Calculated properties

WC gives a vanadium atom occupying a hafnium lattice site in ordered Hf0.2Zr0.8O2 (space group I4/m) (1 in every 4 substituted) a net μ_spin per cell of 1 Bohr magnetons and a largest local spin magnetic moment μ_spin of 1.061 Bohr magnetons.

PBEsol gives an yttrium atom occupying a zirconium lattice site (Y_Zr) in ordered Hf0.5Zr0.5O2 (space group Cmmm) (1 in every 4 substituted) a substitution energy E_sub of 2.4 eV.

r2SCAN gives Sb substituting for Te (next to 3 Ti) in a sheet of TiPtSe2Te2 (1 in 8) a density of electronic states g(E) within roughly 0.4 eV on either side of the Fermi level of 0.292 states/eV per atom.

PBE+D3(BJ) predicts that an atomically thin sheet of HfTaSe4 (space group C2/m) (number of layers: 1) has an average nearest-neighbor distance ⟨dNN⟩ of 2.619 Å, a thickness between the outermost atoms of 3.276 Å, a unit cell dimension a of 3.576 Å and a length of lattice vector b of 6.220 Å.

PBEsol gives the (010) surface of NbPt2 (space group Immm) (9.9 Å film) a specific surface energy of 3.1 J/m2.

r2SCAN gives NiCuAl2 (space group Cm) a theoretical band-gap energy of 0.0 eV.

PBEsol predicts that an ordered Cd0.5Mg0.5S0.5Se0.5(11-20) slab (space group R3m) (t_film = 4.2 Å) has a theoretical band-gap energy of 2.6 eV.

PBEsol gives a vanadium atom occupying a tungsten lattice site in TiWAl6 (space group P4/mmm) (1 in every 4 substituted) a density of electronic states g(E) within roughly 0.4 eV on either side of the Fermi level of 0.328 states/eV per atom.

PBE+D3 predicts that a SbPO4(010) slab (space group P21/m) (t_film = 7.3 Å) has an ionization potential (IP) of 6.9 eV.

r2SCAN+rVV10 predicts that Sb substituting for W (next to 3 S, 2 Se and 1 Te) in W5S4Se2Te4 (space group Cm) (20% Sb) has a theoretical gap between the highest occupied and lowest unoccupied levels of 0.000 eV.

PBEsol gives a (001)-oriented film of CoFe (film thickness ~8 Å, {110}-oriented with respect to the parent cubic axes, Mn in place of the outermost Fe) a density of electronic states g(E) within roughly 0.2 eV on either side of the Fermi level of 0.906 states/eV per atom, a spin polarization P close to the Fermi level of -25.95 % and a largest local spin magnetic moment μ_spin of 3.143 Bohr magnetons.

PBE gives a sheet of CrCoS2Br2 a largest local spin magnetic moment μ_spin of 2.623 Bohr magnetons and an alloy formation energy referenced to the corresponding CrSBr and CoSBr sheets of 33.83 meV per atom.